DFT results

- BaMgInGa2 (I-4m2): r²SCAN reflectance (450 nm) 58 %, reflectance (550 nm) 53 %, reflectance (633 nm) 53 %, reflectance (650 nm) 54 %
- HfCuAl (Imma): r²SCAN reflectance (450 nm) 42 %, reflectance (550 nm) 54 %, reflectance (633 nm) 58 %, reflectance (650 nm) 60 %
- ScMnCoGe2 (I-4m2): r²SCAN reflectance (450 nm) 44 %, reflectance (550 nm) 47 %, reflectance (633 nm) 50 %, reflectance (650 nm) 51 %
- Pd5Ge2 (C2/c): r²SCAN reflectance (450 nm) 49 %, reflectance (550 nm) 53 %, reflectance (633 nm) 56 %, reflectance (650 nm) 56 %
- Ca2Zn4Ga3Sn (P-4m2): r²SCAN reflectance (450 nm) 57 %, reflectance (550 nm) 58 %, reflectance (633 nm) 57 %, reflectance (650 nm) 58 %
- CuAu5Si (P4/mmm): r²SCAN reflectance (450 nm) 53 %, reflectance (550 nm) 72 %, reflectance (633 nm) 79 %, reflectance (650 nm) 79 %
- NiAs-type vanadium phosphide: r²SCAN reflectance (450 nm) 45 %, reflectance (550 nm) 47 %, reflectance (633 nm) 51 %, reflectance (650 nm) 52 %
- YAuIn2 (P4/mmm): r²SCAN reflectance (450 nm) 66 %, reflectance (550 nm) 69 %, reflectance (633 nm) 70 %, reflectance (650 nm) 70 %
- Sc2WIr5B2 (P4/mbm): r²SCAN reflectance (450 nm) 52 %, reflectance (550 nm) 56 %, reflectance (633 nm) 54 %, reflectance (650 nm) 54 %
- Sr2ScRh4Sn3 (P-4m2): r²SCAN reflectance (450 nm) 54 %, reflectance (550 nm) 47 %, reflectance (633 nm) 46 %, reflectance (650 nm) 47 %
- SrTi2Pt2 (I4/mmm): r²SCAN reflectance (450 nm) 42 %, reflectance (550 nm) 46 %, reflectance (633 nm) 50 %, reflectance (650 nm) 49 %
- Ca2YZrAs4 (P2/m): r²SCAN reflectance (450 nm) 27 %, reflectance (550 nm) 38 %, reflectance (633 nm) 37 %, reflectance (650 nm) 37 %
- Y2Pd2Pt4P (I4/mmm): r²SCAN reflectance (450 nm) 49 %, reflectance (550 nm) 49 %, reflectance (633 nm) 49 %, reflectance (650 nm) 50 %
- Ni6RhZn (P4/mmm): r²SCAN reflectance (450 nm) 65 %, reflectance (550 nm) 69 %, reflectance (633 nm) 70 %, reflectance (650 nm) 70 %
- Y3PdCu2 (P4/mmm): r²SCAN reflectance (450 nm) 30 %, reflectance (550 nm) 43 %, reflectance (633 nm) 53 %, reflectance (650 nm) 57 %
- HfPdSb (Pnma): r²SCAN reflectance (450 nm) 44 %, reflectance (550 nm) 47 %, reflectance (633 nm) 48 %, reflectance (650 nm) 49 %
- Ta6Mo5Ga (Immm): r²SCAN reflectance (450 nm) 53 %, reflectance (550 nm) 56 %, reflectance (633 nm) 59 %, reflectance (650 nm) 60 %
- ScNiRhGa (F-43m): r²SCAN reflectance (450 nm) 42 %, reflectance (550 nm) 42 %, reflectance (633 nm) 46 %, reflectance (650 nm) 48 %
- VPtB (Cmcm): r²SCAN reflectance (450 nm) 58 %, reflectance (550 nm) 61 %, reflectance (633 nm) 61 %, reflectance (650 nm) 62 %
- Mg2Au (P-62m): r²SCAN reflectance (450 nm) 76 %, reflectance (550 nm) 81 %, reflectance (633 nm) 79 %, reflectance (650 nm) 79 %
- Zr2AgZn (P4/mmm): r²SCAN reflectance (450 nm) 53 %, reflectance (550 nm) 52 %, reflectance (633 nm) 55 %, reflectance (650 nm) 57 %
- ScAu4 (I4/m): r²SCAN reflectance (450 nm) 53 %, reflectance (550 nm) 56 %, reflectance (633 nm) 60 %, reflectance (650 nm) 60 %
- La2Ir4Ga3Sb (P-4m2): r²SCAN reflectance (450 nm) 50 %, reflectance (550 nm) 50 %, reflectance (633 nm) 55 %, reflectance (650 nm) 57 %
- Y12Ni6P (Im-3): r²SCAN reflectance (450 nm) 51 %, reflectance (550 nm) 48 %, reflectance (633 nm) 48 %, reflectance (650 nm) 48 %